PBEsol run on trigonal PbHgS2 in No. 156 finished: direction-averaged hole mass mh (harmonic mean) = 0.636 m0
PBEsol run on YSc2Ga3N6 in C2, on the lattice of YSc2Al3N6 finished: direction-averaged hole mass mh (harmonic mean) = 0.457 m0
rVV10 run on GeSb2S4 in R3m (remark: doubtful: the gap is so narrow that the bands may be inverted) finished: direction-averaged hole mass mh (harmonic mean) = 0.385 m0
LDA run on TiSiC2 in P3m1 finished: direction-averaged hole mass mh (harmonic mean) = 1.380 m0
PBEsol run on monoclinic SnSi2O6 in No. 5, in the TiSi2O6 lattice (remark: doubtful) finished: direction-averaged hole mass mh (harmonic mean) = 3.056 m0
r²SCAN+rVV10 run on cubic ZrO2 in Fm-3m finished: direction-averaged hole mass mh (harmonic mean) = 0.699 m0
PBE run on triclinic ordered Hf0.75Zr0.25O2 in No. 2 (remark: doubtful) finished: direction-averaged hole mass mh (harmonic mean) = 1.285 m0
PBEsol run on MgCdZn2Si2O8 in C2, -0.5% biaxial strain in the (010) plane (remark: doubtful) finished: direction-averaged hole mass mh (harmonic mean) = 2.851 m0
r²SCAN+rVV10 run on Cs2PbGeI6 in Fm-3m, +3% biaxial strain in the (001) plane finished: direction-averaged hole mass mh (harmonic mean) = 0.110 m0, strain energy per atom = 11.96 meV atom⁻¹, half-trace of the in-plane stress tensor (compression negative) = 1.317 GPa
PBE+D3(BJ) run on rhombohedral BiSbSTe2 in No. 160, +1.2% equibiaxial strain in (0001) finished: direction-averaged hole mass mh (harmonic mean) = 0.150 m0, strain energy per atom = 1.962 meV atom⁻¹, half-trace of the in-plane stress tensor (compression negative) = 0.880 GPa
PBE run on natrite (sodium carbonate), -0.75% equibiaxial strain in (001) (remark: doubtful) finished: direction-averaged hole mass mh (harmonic mean) = 3.014 m0
r²SCAN+rVV10 run on MgGeSn4O6 in P4mm finished: direction-averaged hole mass mh (harmonic mean) = 1.667 m0
LDA run on tetragonal gallium phosphate (GaPO4) in No. 82 (remark: doubtful) finished: direction-averaged hole mass mh (harmonic mean) = 3.562 m0
r2SCAN run on orthorhombic NaCuH2S2 in No. 49 (remark: doubtful) finished: direction-averaged hole mass mh (harmonic mean) = 1.617 m0
r2SCAN run on orthorhombic Si2GeO6 in No. 21, +1% equibiaxial strain in (010) (remark: doubtful) finished: direction-averaged hole mass mh (harmonic mean) = 2.825 m0
PBE run on rhombohedral aluminum carbide in No. 166, -1.6% equibiaxial strain in (0001) finished: direction-averaged hole mass mh (harmonic mean) = 0.745 m0, strain energy per atom = 8.192 meV atom⁻¹, half-trace of the in-plane stress tensor (compression negative) = -7.233 GPa